compound; symmetry; system; method; remark; result; measured
HfMoSi(101) surface; Pnma; -; r²SCAN; on (101); barrier to splitting gaseous N2 in r2SCAN 0.00 eV; -
La2Rh2Au(201) surface; P4/mbm; -; RPBE; -; adsorption energy of N by RPBE 0.14 eV; -
Ba2H3I; P-3m1; -; r²SCAN; -; volume 23.8 Å³ per atom; -
La8Ge5Se; I-4; -; r²SCAN; -; volume 29.2 Å³ per atom; -
AgMgInSe3; P-4; -; r2SCAN+rVV10; -; bulk modulus 52 GPa; -
CePtSi2(001) surface; Cmcm; -; r²SCAN; -; work function 3.92 eV; -
UFeAl(140) surface; Amm2; -; r²SCAN; -; work function 3.72 eV; -
TiTeSe; P2_1/m; -; r2SCAN+rVV10; -; "density 5.60 g/cm³; energy above competing phases 12 meV/atom; cohesive energy 4.44 eV/atom; states at Fermi level 0.28 per eV per atom"; TiTeSe (CdI2 type, P-3m1): density 5.79 g/cm³ (X-ray diffraction)
Co3GaPb2(10-10) surface; P6/mmm; -; r²SCAN; -; surface energy 0.61 J/m²; -
Cu2ZnSiSe2S2; C2; Mo on Cu's site; r2SCAN, against HSE06's band edges; -; "defect's donor level, below the conduction-band bottom 0.59 eV; defect's acceptor level, above the valence-band top 1.47 eV; peak of the defect's emission 1.04 eV"; -
B2 nickel monosilicide(100) surface; Pm-3m; spin polarization neglected; r²SCAN; -; surface energy 0.41 J/m²; -
Zn3AuGaS5; P1; -; r²SCAN; -; "density 5.08 g/cm³; energy above competing phases 59 meV/atom; cohesive energy 3.29 eV/atom"; -
Ni8Zn; I4/mmm; -; r²SCAN; -; computed band gap 0.00 eV; -
CrB-type tantalum monoboride(001) surface; -; -; r2SCAN+rVV10; -; surface energy 3.97 J/m²; -
Ca2AlO3Cl; P4/nmm; -; PBE0; -; net magnetic moment 0.00 μB per atom; -
ZrNi2Si3; I4/mmm; -; PBEsol; -; bulk modulus 175 GPa; -